We ran r2SCANh+D4 on neutral V_Ba (site 1 of 2) in tetragonal ordered Ba0.75Ca0.25FCl in I4mm, #107 (24 atoms/cell) (remark: doubtful) and found that its computed widest gap near the Fermi level is 3.316 eV.

When NbCo3 in P63/mmc is calculated with PBEsol (remark: doubtful: it includes the strain energy of another functional's geometry), the energy of formation is -0.17 eV/atom. Measurements on NbCo3 (phase not stated) find a formation enthalpy of -14.1 kcal/mol (298 K).

When a (001) film of PtCu2Al2 (approximately 13 Å in thickness, {110}-oriented with respect to the parent tetragonal axes) is calculated with PBE, the density of states within about 0.2 eV of the Fermi level is 0.294 states/eV per atom.

When the (111) surface plane of cubic nickel (Ni) in Fm-3m, #225 (4.1 Å slab) is calculated with PBE, the mean distance to the nearest neighbour is 2.442 Å, the distance between the film's outermost nuclei is 1.976 Å and the shortest distance between two atoms is 2.442 Å.

When cubic Na3TlTe3 in Pm-3m, #221 is calculated with LDA (remark: doubtful), the density of states within about 0.4 eV of the Fermi level is 0.512 states/eV per atom.

We ran PBE on a sheet of MoSeTe (remark: doubtful: it includes the strain energy of another functional's geometry) and found that its energy of formation is -0.45 eV/atom.

When ThMn2Ge2 in I4/mmm is calculated with PBEsol, the energy of formation is -0.49 eV/atom.

We ran PBEsol on monoclinic Nb2W3Mo2 (100) in C2/m, #12 (9.9 Å slab) and found that its work function is 3.92 eV.

When monoclinic SrGa2Al2 (010) in C2/m, #12 (8.8 Å slab) is calculated with PBEsol, the computed band gap is 0.00 eV.

When trigonal Sn8Ge4Pb3Si in P3m1, #156 is calculated with PET-OMAD-S (machine-learned potential), the elastic constant C44 is 15.54 GPa, the highest zone-centre vibration of the computed cell is 301.4 cm⁻¹, the energy of mixing from Sn2GeSi and Sn2GePb in the P3m1 structure is -4.328 meV/atom, the Poisson's ratio (Hill average) is 0.316, the longitudinal speed of sound in a polycrystal is 3.285 km/s and the transverse speed of sound in a polycrystal is 1.704 km/s.

We ran HSE06@PBE on LaYO3 in P3m1 and found that its computed widest gap near the Fermi level is 5.836 eV and its computed gap between filled and empty levels is 5.836 eV.

We ran LDA on NaCl-type tin(II) selenide (110) (6.3 Å slab) and found that its work function is 4.33 eV. Experiment gives SnSe (Pnma) a work function of 3.9 eV.

When C_N (next to 2 Hf, 2 Ti and 2 Zr) in tetragonal ordered Hf0.5Zr0.25Ti0.25N in I4/mmm, #139 (1 out of 16) is calculated with PBE (remark: doubtful: it includes the strain energy of another functional's geometry), the substitution energy is 1.33 eV.

When monoclinic molybdenum sulfoselenide (MoSeS) in Pm, #6 is calculated with CHGNet 0.3.0+D3(BJ) (machine-learned potential), the energy of mixing from MoS2 and MoSe2 in the R3m structure is -10.64 meV/atom.

We ran PET-OMat-S (machine-learned potential) on cubic Ag3Rh in Pm-3m, #221 and found that its volume is 16.8 Å³/atom.

When the (100) surface plane of bridgmanite (magnesium metasilicate) in Pnma, #62 (7.4 Å slab) is calculated with rigid-ion Morse (force field), the surface energy is 1.85 J/m2.

We ran PBE on CuPt-ordered In0.5Ga0.5P in R3m, #160 and found that its lattice constant a is 4.051 Å and its lattice constant c is 19.92 Å.

We ran PBEsol0 on neutral V_Sc (site 2 of 3) in monoclinic Sc5AlN6 in P2/m, #10 (24 atoms/cell) (remark: doubtful: the moment doesn't fit the electron count, so bands are partly filled on this k-mesh) and found that its computed widest gap near the Fermi level is 0.877 eV, its computed gap between filled and empty levels is 0.000 eV, its net spin moment of the cell is 1.5 μB and its largest spin moment on one atom is 0.498 μB.

When HfSn3O8 in C2/m is calculated with SevenNet-l3i5 (machine-learned potential), the energy of formation is -2.10 eV/atom.

When Ta2NbC3 in P-3m1 is calculated with PET-OMat-S (machine-learned potential), the lowest optical phonon at the zone centre (negative if imaginary) is 85.71 cm⁻¹.

We ran HSE06@PBE on antifluorite dilithium sulfide (110) (8.1 Å slab) and found that its computed band gap is 4.52 eV.

When the (11-20) surface of Hg2Mg3S4Se in R3m (6.2 Å film) is calculated with RPBE, the surface energy is 0.37 J/m2.

When rhombohedral PdNi (11-20) in R-3m, #166 (4.0 Å slab) is calculated with PBEsol, the net moment is 0.60 μB/atom.

We ran PBE on a neutral La vacancy in LaPt3Si in Pm (30-atom cell) and found that its density of states within about 0.4 eV of the Fermi level is 0.389 states/eV per atom.